Simulation summary

Crystal, Symmetry, Case, Method, Result
BrClLuScSe₂, Pmm2, on the lattice of LuScS2BrCl, r2SCAN+D3(BJ), "computed direct gap Eg,dir 1.790 eV"
GeS₂Se₄Sn₂, P3m1, -, HSE06+D3(BJ), "computed direct gap Eg,dir 1.126 eV; reciprocal of the direction-averaged inverse hole effective mass 0.577 m_e"